| Crystal | Symmetry | Method | E_form [eV per atom] |
|---|---|---|---|
| Fe4ZnGa11 | P2/m | r2SCAN meta-GGA | -0.1 |
| SnCs2SbH | P2_1/m, no. 11 | r2SCAN+rVV10 | -0.5 |